formula, symmetry, system, method, remark, result
α-quartz O₂Si, -, "Cu replacing Si, charge +1, spin 2, about C2 symmetry, nucleus: Cu with 4 O at 1.74 to 1.99 Å, part of the defect and with the most spin", DD-PBE0 on HSE06 geometries, "transition-metal guests' couplings missed their lab check; a lower, rearranged state exists; much of the isotropic part may be the PAW potential's error; the orbital term is left out, and may be large", isotropic hyperfine coupling constant a_iso for ⁶³Cu -75.1 MHz
gaseous Si(nBu)F3, -, name: butyltrifluorosilane, ωB97M-V//ωB97X-D3(BJ), -, weight of C-centered 2p orbitals in the vertical-ionization hole orbital 73 %; weight of H-centered 1s orbitals in the vertical-ionization hole orbital 11 %; weight of F-centered 2p orbitals in the vertical-ionization hole orbital 7 %; root-mean-square (RMS) radius of the orbital from which the electron is removed in vertical ionization 2.1 Å
"InMe3 adsorbed on bare TiN(111), ending in Ti", -, "coverage 1.08 per nm², reacted: split into InCH3 (on Ti) and 2 × CH3 (on Ti), 2 In-C bonds opened", r²SCAN+rVV10, may include a change of the slab's magnetic state; the slab's magnetism is unchecked; the slab's magnetism is probably much exaggerated, "ΔE_c,nl on adsorption (nonlocal dispersion term) -0.56 eV"
Si, Fd-3m, "ordered alloy with C on 1 of 16 Si sites, neutral Si15C cell of symmetry F-43m, in tension along [111], other stresses relaxed", r2SCAN, -, "bond distance r_Si–C (bond with the largest elongation, ε_tensile = 10%) 2.595 Å"
pristine (010) facet of Pnma NiSi (smallest lattice constant b), -, "surface Si atom (bonded to 4 Ni and Si, and to Al of the adsorbate; 0.1 Å above the adsorbate-free surface's top heavy atom; one of 2 alike) beside reacted AlMeCl2 (split into AlCl2 (on Ni and Si) and CH3 (on Si)), coverage 0.89 per nm²", RPBE ΔSCF on r²SCAN+rVV10 geometries, "its lab check passed, but had no case like this; the thin slab distorts; the surface is metastable, as it has a lower form; other products may be lower", binding energy E_b of the silicon 2p3/2 level with respect to the Fermi energy after calibration to one experimental line 98.82 eV; silicon 2p3/2 core-electron binding energy shift (ΔCEBE) from the same level in the substrate -0.86 eV
4H-SiC, P63mc, "vacancy of C next to interstitial H, 4H polytype, charge +3, C1 but nearly Cs symmetry, atom: the defect's H, with 2 Si as neighbours", r2SCAN, -, "Einstein frequency along the stiffest axis (all other atoms fixed) 934 1/cm; ν̃_E (intermediate-stiffness axis, all other atoms fixed) 749 1/cm; Einstein wavenumber along the softest principal axis (all other atoms fixed) 590 1/cm"
amorphous 1:1:4 indium-gallium-zinc oxide, -, "O atom (neighbours Zn at 1.97 Å (which has 4 O), Ga at 1.98 Å (5 O), Zn at 2.01 Å (4 O), Zn at 2.05 Å (4 O)), defect-free, quenched sample 2, 1 eV broadening, energy scale calibrated to ZnO's measured peak", LAK with a full core hole on r²SCAN geometries, such values missed their lab check; a learned potential made the glass, "O K-edge absorption threshold (taken at a cross-section of 0.25 Mb) 532.12 eV; E_centroid (O K-edge XAS, 528–548 eV) 538.70 eV; energy position of peak 1 of 3 in the O K-edge X-ray absorption near-edge structure 534.5 eV; O K-edge XAS peak position (peak 2 of 3) 537.8 eV; O K-edge absorption peak energy (3rd of 3 peaks) 540.2 eV"
scission of surface-bound Ru(CO)₅ into surface-bound Ru(CO)₄ and CO on Ru(0001), -, -, harmonic transition-state theory on optB88-vdW//rev-vdW-DF2, the same calculation in rev-vdW-DF2 missed its lab check on barriers; it probably has a faster way to split; a reactant or product has no intact minimum, "log10 of the reverse rate constant in s⁻¹ at 300 °C, per site at unit coverages 10.6"
(110) ZnF₂ surface, -, "reaction Zn(OCH3)* + F* + Si(CH3)3(OCH3)(g) → Zn(OCH3)2* + SiF(CH3)3(g) at a top Zn atom (originally bonded to 5 F), 1.65 nm² cell", ωB97M-V//r²SCAN+rVV10, not checked against measurements, ligand uptake energy (negative = exothermic) -0.39 eV
AsGa, F4̄3m, "ordered alloy with Ge substituting for 1 of 8 Ga atoms, neutral Ga7GeAs8 cell of symmetry F-43m, in tension along [111], other stresses relaxed", RPBE, not checked against measurements; earlier instabilities weren't tested, ideal tensile strength σ_ideal at the first Cauchy stress maximum 8.63 GPa; engineering strain corresponding to the ideal tensile strength 15 %; solute-induced relative change in the host's ideal strength in tension -9.8 %
amorphous 1:1:2 indium-gallium-zinc oxide, -, "Zn atom (bonded to 4 O; 3.18 Å from the defect) at interstitial H (charge +1; as a hydroxyl; nearest metals Zn at 2.6 Å, In at 2.6 Å, In at 2.8 Å, Zn at 2.8 Å and Ga at 3.0 Å)", r2SCAN, "not checked against measurements; a learned potential made the glass; without the cell's charged background, about 0.2 eV higher per unit of positive charge; with the core hole its sign may differ", "initial-state Zn 1s core-level shift (CLS) from the mean Zn binding energy in the defect-free film 0.01 eV; ΔE_B(Zn 1s, initial state) with respect to the same site in the defect-free cell -0.09 eV"
"thermally activated (plasma-free) ALD of NbSi₂ on NbSi₂(101̄2) with Si termination, half-cycles in the order NbCl₅, Si₂H₆", -, "doses: 10 Pa for 2 s then 100 Pa for 10 s, with 5 s purges", a mean-field microkinetic model on RPBE//rev-vdW-DF2 (worse than guessing on published processes), "this model missed its lab check; some by-products' volatility is assumed; saturation is unsure, as dense layers rebuild the surface; self-limited growth", net Nb loading per cycle at T = 200 °C 0.32 atoms/nm²; net Si loading per cycle at T = 200 °C 0.64 atoms/nm²; net Nb loading per cycle at T = 300 °C 1.4 atoms/nm²; net Si loading per cycle at T = 300 °C 2.8 atoms/nm²
aluminum- and fluorine-doped tetragonal ZrO₂ (space group P42/nmc) with Al on 3.12% of the cation sites and F on 1.56% of the anion sites, -, "stress-free, one quasi-random Zr31AlO63F cell", r²SCAN+rVV10, this method missed its lab check, mean static relative permittivity at constant strain 45.4; smallest principal value of ε_r^S (static) 18.8; intermediate principal static κ at fixed strain 57.5; highest principal component of the static clamped-strain permittivity 59.7
bare W(110), -, "reaction HfCp(NMe2)3 → C11H22HfN3* + H* (by C-H scission; HfCp(NMe2)3 = (cyclopentadienyl)tris(dimethylamido)hafnium) at a full inhibitor layer of 1-hexyne (bound by BuCCH → C6H9* + ½ H2; 5.4 per nm²), less one molecule per cell,, 1.48 nm² cell", rev-vdW-DF2//r²SCAN+rVV10, not checked against measurements; an unconfirmed saddle, "E_TS relative to the separated reactants 2.18 eV; activation energy E_a referenced to the adsorbed state 2.69 eV; TS energy on the inhibited surface relative to that on the uninhibited surface, each at its best site 4.85 eV"
B1 SY, -, "(110) top surface, current in that plane and perpendicular to [1-10], single crystal with fully diffuse surfaces", r²SCAN + a Boltzmann size-effect model, not checked against measurements; its bulk resistivity comes from a calculation that missed its lab check, square-wire resistivity at 295 K and 5 nm linewidth 38.1 μΩ·cm; square-wire resistivity at 295 K and 10 nm linewidth 30.7 μΩ·cm; square-wire resistivity at 295 K and 20 nm linewidth 27.0 μΩ·cm
C, Fd3̄m, "in biaxial tension in (111), equal strains in the plane, free along its normal", PBEsol, not checked against measurements, theoretical biaxial strength at the first true-stress peak 99.0 GPa; in-plane equibiaxial strain ΔL/L_0 at the stress peak 20 %
wurtzite GaN with Hf on 18.8% of the cation sites and compensating vacancies on 6.25% of the cation sites, -, "stress-free, one quasi-random Ga36Hf9N48 cell, lowest unconstrained path found for polarization reversal in 48 formula units", PBEsol, not checked against measurements, polarisation switching barrier 63.9 meV per formula unit
wurtzite GaN co-doped with Zn (8.33% of cation sites) and Hf (8.33% of cation sites), -, "(0001) film at -2% biaxial strain, one quasi-random Ga40Zn4Hf4N48 cell", r²SCAN+rVV10, -, mean q_B(Ga) 1.67 e; mean q_B(Zn) 1.12 e; mean q_B(Hf) 2.32 e; mean q_B(N) -1.67 e
gaseous Ir(PH3)⁺, -, "triplet, cation of: (phosphine)iridium", ωB97M-V//ωB97X-D3(BJ), "the singlet is spin-contaminated, so the true gap is probably about twice this", triplet-to-singlet electronic energy change 0.24 eV
the second transition state in the aqueous cleavage of the Si-O bond of Si(OH)2F-OSi(OH)3 (a cluster model of SiO2) by acid hydrolysis with H3O⁺, -, "3 further explicit waters, etchant at 1 mol/L, associative path; at this point: H transfer", ωB97M-V/SMD//B3LYP-D4, -, Wiberg bond index (WBI) for the Si-O bond to the departing group 0.57; intrinsic atomic orbital (IAO) charge on the Si center 1.95 e; IAO atomic charge on the departing O atom -1.04 e
amorphous phase of Sc₂₀Al₈₀, -, melt-quenched, PBEsol, a learned potential made the glass, shortest Sc–Sc nearest-neighbor distance 3.03 Å; Sc–Al distance of closest approach 2.66 Å; shortest Al–Al nearest-neighbor distance 2.52 Å
amorphous 1:2:1 indium-gallium-zinc oxide, -, "O atom (bonded to 1 In, 1 Ga and 1 Zn at 1.83 to 2.14 Å), defect-free, quenched sample 3", LAK on r²SCAN geometries, such values missed their lab check; a learned potential made the glass, oxygen-17 quadrupolar coupling C_Q 4.45 MHz
gaseous InH(NH3)⁺, -, "doublet, cation of: amminehydridoindium", ωB97X-D3(BJ), -, zero-point energy 1.163 eV; smallest harmonic wavenumber 30 1/cm; highest harmonic vibrational frequency 3575 1/cm
the reactant complex of the gas-phase reaction HfCp2Cl2 + SiH3OSiOSiH3 → Hf(SiCl(OSiH3)2)Cp2Cl, -, "singlet; second reactant: a molecular model of a twofold Si, which is a silylene; surface modeled: silica", PBE0-D3(BJ)//ωB97X-D3(BJ), not checked against measurements, enthalpy relative to the separated reactants at 298 K -33.3 kJ/mol